First-principles data

compound & symmetry & case & method & remark & result \\
\hline
4H-SiC & P6$_{3}$mc & $\mathrm{Rh_{Si}}$ center, 4H polytype, charge -2, spin 3/2, on the hexagonal site of Si, about C3v symmetry & PBEsol on HSE06 geometries & - & total spin population on the C atoms 1.25 electrons; total spin population on the Rh atoms 1.14 electrons; total spin population on the Si atoms 0.62 electrons \\
dissociation of adsorbed SiH$_{2}$Cl$_{2}$ into adsorbed SiH$_{2}$Cl and adsorbed Cl on the Si-terminated (10-12) surface of NbSi$_{2}$ precovered with 9.1 Cl per nm² & - & 1.53 nm² cell & harmonic transition-state theory on rev-vdW-DF2 & this method missed its lab check on clean surfaces' barriers; the surface itself rearranges; the layer rearranges into a lower form than its reference; an adsorbed state may be short-lived; it may split as it lands; the layer has a lower arrangement that the search missed; counts from the reactant's rearranged layer; the top may be too high, as its layer is in a higher form than the reactant's; the search may have missed a lower arrangement of the layer; may include a further rebuilding of the surface; only an estimate, as no saddle converged & log10(k$_{f}$/s⁻¹) at 200 °C -7.8; log10(k$_{f}$/s⁻¹) at 300 °C -4.7; log10(k$_{f}$/s⁻¹) at 400 °C -2.5 \\
bare Rh(111) & - & band of the in-plane vibration of H bonded to three Rh (the higher in wavenumber of 2 such; one mode per cell) at the reacting site before the step Br* + H* → HBr (earlier: HBr dissociates at a bond to H), 1.0 nm² cell & rev-vdW-DF2 & not checked against measurements & integrated IR absorption intensity per cell, polarised along the surface normal 0.0 km/mol \\
amorphous Ga-Zn oxide (Ga:Zn = 2:1) & - & Ga atom (bonded to 4 O; 3.59 Å from the defect) at an O vacancy holding one H (charge +1; as H on metal; the missing O was bonded to 2 Ga and 1 Zn; nearest metals Ga at 1.6 Å, Zn at 2.4 Å, Ga at 2.4 Å, Ga at 3.1 Å and Ga at 3.1 Å) & DFT-r2SCAN & not checked against measurements; a learned potential made the glass; without the cell's charged background, about 0.2 eV higher per unit of positive charge; with the core hole its sign may differ & initial-state ΔBE(Ga 1s) vs. the Ga mean in the defect-free film -0.20 eV; initial-state Ga 1s core-level binding energy shift relative to the same atom in the defect-free structure -0.06 eV \\
fluorinated anatase TiO$_{2}$ (001) with terminal F at 4.7 atoms per nm² & - & etch step *TiF + *O + HF(g) + HF(g) → *TiF-F + *O-H + HF(g) (HF splitting its H-F bond over TiF and O, with a second HF as the proton's relay), 1.28 nm² cell & r2SCAN+rVV10 & not checked against measurements; a higher saddle may lie on the way; the saddle covers only a later part of the step & activation energy from the adsorbed state 0.49 eV; energy of the transition state relative to the isolated reactants -0.93 eV; effective barrier including desorption, defined as the largest rise from any state to a later state 0.73 eV \\
gas-phase formation of MoO(CH$_{3}$CH$_{2}$O)Cl$_{3}$ and HCl from MoOCl$_{4}$ and CH$_{3}$CH$_{2}$OH by protonolysis & - & - & ωB97M-V//ωB97X-D3(BJ) & this method missed its lab check on transition metals' reaction enthalpies & molar reaction enthalpy Δ$_{r}$H at T = 298 K -44.6 kJ/mol; Δ$_{r}$G(100 °C, 1 bar) -37.1 kJ/mol; Δ$_{r}$G(200 °C, 1 bar) -34.8 kJ/mol; Δ$_{r}$G(300 °C, 1 bar) -32.5 kJ/mol; Δ$_{r}$G(400 °C, 1 bar) -30.2 kJ/mol \\
alpha-GaN & - & nearest-neighbor $\mathrm{S_{N}}$–$\mathrm{B_{Ga}}$ pair, charge +1, Cs symmetry, local vibrational mode: the 7th highest of 8, mostly of atoms other than the defect's B, in a phonon gap & DFT-r2SCAN & - & squared amplitude of the normalised mass-weighted eigenvector on one S atom at a distance of 2.09 Å from the defect B 0.66; normalised kinetic energy distribution (KED) weight of the Ga atom contributing more to the mode out of 2 nearby 0.10; squared amplitude of the normalised mass-weighted eigenvector on one N atom at a distance of 1.60 Å from the defect B 0.04; mode kinetic energy fraction on the smaller contributor of 2 nearby Ga atoms 0.04; kinetic energy distribution (KED) fraction for the B atom in the defect 0.03; squared amplitude of the normalised mass-weighted eigenvector on one N atom at a distance of 1.59 Å from the defect B 0.02 \\
wurtzite AlN & P63mc & Mg on Al's site next to Ti on Al's site, charge +1, spin 1/2, about Cs symmetry, nucleus: Al with 4 N at 1.87 to 1.91 Å, 1.91 Å from the atom with the most spin, mean of 2 alike & PBEsol on HSE06 geometries & - & aluminum-27 nuclear quadrupole coupling eQV_zz/h 4.59 MHz; atomic spin population (Voronoi partitioning) 0.000 electrons \\
H-passivated Si$_{0.5}$Ge$_{0.5}$(100)-2×1 surface with one H atom per dimer atom & - & band of the symmetric N-C stretch of CH3 bonded to N (3 modes per cell) at the reacting site after the step Si-H* + Hf(NMe2)4 → Si-Hf(NMe2)3* + HNMe2, 1.2 nm² cell & DFT-PBEsol & not checked against measurements; one random arrangement of the alloy; the product may have lower forms & integrated IR absorption intensity per cell, polarised along the surface normal 12 km/mol \\
one Ar atom on free-standing graphene with a four-atom hole (one C and its three neighbours) & - & in its physisorption well & HSE06-D3(BJ) on r2SCAN+rVV10 geometries & - & total magnetic moment 1 μB \\
Ge$_{4}$Se$_{3}$S & P-1 & $\mathrm{B_{S}}$ center, an ordered alloy & DFT-HSE06 & a charge may not be stable & (3+/+) transition level above the valence band 0.08 eV; (3+/+) transition level below the conduction band 1.39 eV \\
VCl$_{4}$···SiCl$_{3}$ pre-reaction complex for gas-phase abstraction leading to VCl$_{3}$ + SiCl$_{4}$ & - & triplet & r2SCAN-D4//ωB97X-D3(BJ) & not checked against measurements & enthalpy relative to the separated reactants at 298 K -7.6 kJ/mol \\
HCl-adsorbed bixbyite In$_{2}$O$_{3}$(111) (6.8 HCl/nm², initially bare) & - & 1.78 nm² cell & rev-vdW-DF2//r2SCAN+rVV10 & a rebuilt layer, which a real surface needn't reach & vacuum level offset between the modified and unmodified surfaces (modified minus unmodified), referenced to the bulk-like region of the slab 1.45 eV \\
bare, unpassivated (111) Cu$_{2}$O & - & Br atom (bonded to Cu of the surface) of reacted HBr (split into Br (on Cu) and H (on O)), coverage 0.81 per nm² & r2SCAN ΔSCF on r2SCAN+rVV10 geometries & not checked against measurements; another termination may be more stable; the surface is metastable, as it has a lower form; includes a rearrangement of the slab; other products may be lower & Br 3d5/2 core-level shift (CLS) from the line of Br bound to H in gas-phase HBr -3.83 eV; initial-state term of ΔE$_{B}$(Br 3d5/2) relative to Br attached to H in HBr gas -0.81 eV; screening contribution to the Br 3d5/2 binding energy shift with respect to Br bound to H in gaseous HBr -3.02 eV \\
Ga$_{2}$O$_{3}$ in the amorphous state & - & O atom (bonded to 3 Ga; 2.10 Å from the defect) at an O vacancy holding two H (charge +2; as one H on metal and a hydroxyl; the missing O was bonded to 3 Ga; nearest metals Ga at 1.8 Å, Ga at 1.9 Å, Ga at 2.3 Å, Ga at 3.0 Å and Ga at 3.7 Å) & DFT-r2SCAN & not checked against measurements; a learned potential made the glass; without the cell's charged background, about 0.2 eV higher per unit of positive charge; with the core hole its sign may differ & initial-state ΔBE(O 1s) vs. the O mean in the defect-free film 0.69 eV; initial-state O 1s core-level binding energy shift relative to the same atom in the defect-free structure 1.24 eV \\
zinc-blende GaSb & F-43m & nearest-neighbor $\mathrm{H_{i}}$–$\mathrm{Si_{Sb}}$ pair, charge 0, C3v symmetry & PBEsol at r2SCAN's lattice & - & bond length r(H–Si) at the defect centre (64-site cell, one-point Brillouin-zone sampling) 1.580 Å \\